Computed values

## two-layer SnSSe on ZrS₂ heterostructure in the AbC BaC stacking, with S-Sn-Se sequence from the bottom in the top layer, sites lettered from the bottom, anions in capitals, strained to a common lattice
HSE06-D3(BJ) on r2SCAN+rVV10 geometries results
remark: not checked against measurements; sensitive to the layer spacing, which this method didn't relax
stacking energy ΔE_stack relative to the AbC AcB registry: 12.17 meV per unit cell

## antiparallel bilayer of CdI2-type ZnBr2 midway between AbC AcB and AbC BaC stacking, sites lettered from the bottom, anions in capitals
optB86b-vdW results
remark: not checked against measurements; sensitive to the choice of valence shells
stacking energy ΔE_stack relative to the AbC AcB registry: 11.64 meV per unit cell
vertical distance between the nearest atomic planes of adjacent layers: 3.349 Å

## bilayer of BiTeCl (Te-Bi-Cl from the bottom) in AbC CbA stacking, sites lettered from the bottom, anions in capitals
DFT-LDA results
remark: not checked against measurements
stacking energy ΔE_stack relative to the AbC AcB registry: 72.55 meV per unit cell
vertical distance between the nearest atomic planes of adjacent layers: 3.689 Å
change in electrostatic potential from the bottom vacuum to the top vacuum: -1744.7 mV

## ZrSSe-on-SnSe₂ bilayer, AbC CbA stacked, with the ZrSSe layer ordered Se-Zr-S upward, sites lettered from the bottom, anions in capitals, strained to a common lattice
r2SCAN+rVV10 results
remark: not checked against measurements
stacking energy ΔE_stack relative to the AbC AcB registry: 65.98 meV per unit cell
vertical distance between the nearest atomic planes of adjacent layers: 3.752 Å
change in electrostatic potential from the bottom vacuum to the top vacuum: 4.9 mV

## antiparallel bilayer of CdI2-type ZnCl2 on HfS2 midway between AbC AcB and AbC BaC stacking, sites lettered from the bottom, anions in capitals, strained to a common lattice
optB86b-vdW results
remark: not checked against measurements
stacking energy ΔE_stack relative to the AbC AcB registry: 14.95 meV per unit cell
vertical distance between the nearest atomic planes of adjacent layers: 3.147 Å
change in electrostatic potential from the bottom vacuum to the top vacuum: 76.7 mV

## SnSSe (S-Sn-Se from the bottom) on SnS₂ bilayer midway between AbC AcB and AbC BaC stacking, sites lettered from the bottom, anions in capitals, strained to a common lattice
DFT-LDA results
remark: not checked against measurements
stacking energy ΔE_stack relative to the AbC AcB registry: 20.65 meV per unit cell
vertical distance between the nearest atomic planes of adjacent layers: 2.910 Å
change in electrostatic potential from the bottom vacuum to the top vacuum: 289.7 mV

## upper-layer-shifted ZrSSe/PtSe₂ bilayer, 1/6 of the long diagonal from AbC CbA, with ZrSSe on top ordered S-Zr-Se from the bottom, sites lettered from the bottom, anions in capitals, strained to a common lattice, AbC AcB is at 1/3
r2SCAN+rVV10 results
remark: not checked against measurements
stacking energy ΔE_stack relative to the AbC AcB registry: 36.38 meV per unit cell
vertical distance between the nearest atomic planes of adjacent layers: 3.413 Å
change in electrostatic potential from the bottom vacuum to the top vacuum: -132.2 mV

## bilayer of HfSSe (S-Hf-Se from the bottom) midway between AbC AcB and AbC BaC stacking, sites lettered from the bottom, anions in capitals
optB86b-vdW results
remark: not checked against measurements; sensitive to the choice of valence shells
stacking energy ΔE_stack relative to the AbC AcB registry: 10.15 meV per unit cell
vertical distance between the nearest atomic planes of adjacent layers: 3.164 Å

## upper-layer-shifted PtSSe/ZrS₂ bilayer, 1/6 of the long diagonal from AbC CbA, with PtSSe on top ordered S-Pt-Se from the bottom, sites lettered from the bottom, anions in capitals, strained to a common lattice, AbC AcB is at 1/3
r2SCAN+rVV10 results
remark: not checked against measurements
stacking energy ΔE_stack relative to the AbC AcB registry: 51.42 meV per unit cell
vertical distance between the nearest atomic planes of adjacent layers: 3.325 Å
change in electrostatic potential from the bottom vacuum to the top vacuum: 796.0 mV

## HfSSe (S-Hf-Se from the bottom) on HfSe₂ bilayer midway between AbC AcB and AbC BaC stacking, sites lettered from the bottom, anions in capitals, strained to a common lattice
rev-vdW-DF2 results
remark: not checked against measurements; sensitive to the choice of valence shells
stacking energy ΔE_stack relative to the AbC AcB registry: 11.59 meV per unit cell
vertical distance between the nearest atomic planes of adjacent layers: 3.156 Å